First-principles data

Within r2SCAN, Mg2ZnIn3 (space group Cm) is found to have an unscreened intraband plasma energy of 8.42 eV, a minimum unscreened plasma energy over polarizations of 7.59 eV, a lowest plasmon energy of 11.38 eV, a LSPR quality factor −ε′/ε″ (λ = 633 nm) of 1.3, an α_s (opaque sample) of 14 % and a luminous transmittance T_lum for a 10 nm thin film of 14 %. trigonal NbBS (space group P-3m1) was studied in r²SCAN+rVV10, where its distance between nearest boron atoms equals 1.85 Å, its shortest Nb–B bond length equals 2.43 Å and its shortest Nb–S bond length equals 2.47 Å. Within r2SCAN, Sc5NiPt4 (space group P4/mmm) is found to have a L* of 75, a CIE 1976 a* coordinate of 3, a b* coordinate in CIELAB colour space of 30 and a chroma in the CIE L*a*b* colour space of 30. Within r2SCAN, orthorhombic Fe₅Co₆Zn intermetallic (space group Immm) is found to have a total magnetic moment per atom of 2.00 μ_B/atom.